Computed values

an anatase cell of 8 TiO2 units with 1 Be and 2 Sb occupying Ti positions (lowest-energy configuration found, zero stress, space group P1) was studied in r²SCAN+rVV10 (remark: not checked against measurements), where its average Ti bond length equals 1.938 Å, its effective coordination number of Ti equals 5.6, its average Sb bond length equals 1.970 Å, its effective coordination number of Sb equals 5.9, its average Be bond length equals 1.572 Å and its effective coordination number of Be equals 3. Within ωB97X-D3(BJ), the gas-phase reaction Hf(CH3CH(CH3)O)4 + SiH3OH → Hf(CH3CH(CH3)O)3(OSiH3) + CH3CH(CH3)OH (second reactant: a molecular model of a lone silanol, in its smallest model; surface modeled: silica) is found to have an activation entropy ΔS‡ at 298 K and 1 bar for the singlet pathway from isolated reactants of -217.8 J/(mol K) and a ΔZPVE from the separated reactants to the singlet TS of -0.2 kJ mol⁻¹. the gas-phase dissociative electron attachment e⁻ + MgEt(OH) → MgEt + OH⁻ was studied in r²SCAN-D4//ωB97X-D3(BJ) (remark: not checked against measurements), where its thermodynamic threshold (T = 0 K) equals 2.89 eV. Within r²SCAN, the 12 non-hydroxyl O atoms (those within 4 Å of the defect) at interstitial H (charge +1; as a hydroxyl; nearest metals Zn at 2.3 Å, Zn at 2.6 Å, Zn at 2.7 Å, In at 2.8 Å and In at 2.8 Å) in amorphous mixed oxide of indium, gallium and zinc in the atomic proportions 4:2:3 (remark: not checked against measurements; a learned potential made the glass; without the cell's charged background, about 0.2 eV higher per unit of positive charge) is found to have a mean initial-state ΔE_B(O 1s) relative to the same atoms with no defect of 0.14 eV. H2O adsorbed on a full inhibitor layer of (dimethylamino)trimethylsilane (bound by SiMe3(NMe2) + H* → SiC3H9* + C2H7N; 2.7 per nm²) on amorphous MoO3, OH coverage 4.1 nm⁻² (native MoOx model) (surface cell area 1.46 nm²) was studied in r²SCAN+rVV10 (remark: this method missed its lab check on layers' densities and losses; one patch of a glass that a learned potential made), where its molecular ΔE_ads (negative for binding) equals -0.44 eV. Within r²SCAN+rVV10, hexafluoroacetylacetone (enol) adsorbed on a-SiO2 with a surface OH coverage of 4.1 per nm² (surface cell area 1.45 nm²) (remark: one patch of a glass that a learned potential made; the slab has a lower form) is found to have a minimum O(molecule)–H(surface) distance of 1.84 Å and a sum of the Bader net atomic charges over the adsorbed molecule of 0.00 e. Within PBEsol, W4 cluster on Rh(111) (unreacted with the surface) (remark: the same calculation in r2SCAN+rVV10 missed its lab check) is found to have an energy of the heaped or upright form less the flat-lying form of 1.08 eV. Within RPBE//rev-vdW-DF2, RuCl3/Ru(0001) (remark: the same calculation in rev-vdW-DF2 missed its lab check; some starts fell apart, so it may be short-lived) is found to have an E_ads (negative if bound) of -3.31 eV and a formation energy w.r.t. Ru(s) + HCl(g) + H2(g) of -1.11 eV. The reaction O-H* + WF6 → O-WF5* + HF on amorphous Al2O3 with 7.2 OH per nm² (1.11 nm² cell) was studied in rev-vdW-DF2//r²SCAN+rVV10 (remark: r2SCAN+rVV10 missed its lab check on barriers; a higher saddle may lie on the way; includes a surface proton's move; one patch of a glass that a learned potential made; other bonds change too; the slab has a lower form), where its ΔE‡ (from the adsorbed state) equals 0.95 eV. the gas-phase dissociative ionization e⁻ + GeMeF2 → GeF2 + CH3⁺ + 2 e⁻ was studied in B2GP-PLYP-D3(BJ)//ωB97X-D3(BJ) (remark: not checked against measurements), where its thermodynamic threshold (T = 0 K) equals 10.76 eV. Within transition-state theory on rev-vdW-DF2 on r²SCAN+rVV10 geometries, one HF molecule in a-C:H with 36 at.% H (modeled as C96H54) (remark: not checked against measurements; the glass is a bond-switching model; uncertain by an order of magnitude or more; a real film may be far more permeable) is found to have a log10 permeability in mol/(m s Pa) at 200 °C (dilute-gas limit, median of 5 cells) of -23.3 and a log10 permeability in mol/(m s Pa) at 400 °C (dilute-gas limit, median of 5 cells) of -20.7. Within scalar-relativistic LDA, an isolated pair of neutral Fe and Pb atoms (lowest electronic state found, spin-unrestricted) (remark: unlike r2SCAN's) is found to have a N_α − N_β at R = 0.4 Å of 0.00, a N_α − N_β at R = 1.2 Å of 0.00 and a N_α − N_β at R = 1.4 Å of 0.00.